First-principles data

According to RPBE//rev-vdW-DF2, the surface reaction (CH3)3CNH2(ads) → CH3C(CH2)(CH3)NH2(ads) + H(ads) on Mo(110) precovered with 2.3 ethylcyclopentadienyl groups per nm² (cell cross-section 1.75 nm^2) (remark: any barrier to entering the layer is left out) has a transition-state energy relative to the gas-phase reactant of 1.74 eV. At the r2SCAN+rVV10//rev-vdW-DF2 level, the reaction Ni(CH2CHCH2)(Cp)* → Ni(Cp)* + CH2CHCH2* on Ni-terminated δ-Ni2Si(100) (axes b < a < c) precovered with 2.9 N(CH3)2 per nm² (1.05 nm² cell) (remark: the same calculation in rev-vdW-DF2 missed its lab check on clean surfaces' barriers; the surface itself rearranges; the layer rearranges into a higher form than its reference, and a lower one may exist) shows a transition-state energy relative to the gas-phase reactant of -0.78 eV. At the rev-vdW-DF2 level, the reaction Co(tmeda)Cl2* → Co(CH3N(CH3)CH2CHN(CH3)CH3)Cl2* + H* on Si-terminated CoSi2(111) precovered with 6.1 Co per nm² (1.49 nm² cell, tmeda: tetramethylethylenediamine) (remark: this method missed its lab check on clean surfaces' barriers; the barrier may be too high, as the path starts above the reactants' lowest state) shows a transition-state energy relative to the gas-phase reactant of -1.34 eV. According to RPBE//rev-vdW-DF2, the reaction chd* → cyclo[CH2CHCHCHCHCH]* + H* on Ru(0001) precovered with 2.9 tmm per nm² (1.02 nm² cell, chd: 1,3-cyclohexadiene, tmm: trimethylenemethane) has a transition-state energy relative to the gas-phase reactant of 3.55 eV. At the r2SCAN+rVV10//rev-vdW-DF2 level, the reaction Ir(EtCp)(chd)* → Ir(cyclo[C(CH2CH2)CHCHCHCH])(chd)* + H* on Ir(100) (chd: 1,3-cyclohexadiene) (remark: the same calculation in rev-vdW-DF2 missed its lab check) shows a transition-state energy relative to the gas-phase reactant of -1.50 eV. At the RPBE//rev-vdW-DF2 level, the reaction TiCpCl3* → TiCl3* + (Cp)* on Al-terminated Al3Ti(110) precovered with 2.9 CH3CH(CH2)CH3 per nm² (1.4 nm² cell) (remark: the barrier may be too high, as the path starts above the reactants' lowest state; the layer rearranges into a higher form than its reference, and a lower one may exist; the search may have missed a lower arrangement of the layer) shows a transition-state energy relative to the gas-phase reactant of 3.25 eV. According to RPBE//rev-vdW-DF2, the reaction Si2Cl6* → 2 SiCl3* on Si-terminated IrSi(011) (axes b < a < c) precovered with 3.8 PF3 per nm² (cell cross-section 1.57 nm^2) (remark: only an estimate, as no saddle converged) has a transition-state energy relative to the gas-phase reactant of 5.01 eV. At the RPBE//rev-vdW-DF2 level, SiH3Cl* → SiH3* + Cl* on Ni/Si-terminated NiSi(111) with 2.6 preadsorbed PF3 per nm² (cell cross-section 1.16 nm^2) (remark: any barrier to entering the layer is left out) shows a transition-state energy relative to the gas-phase reactant of 1.23 eV.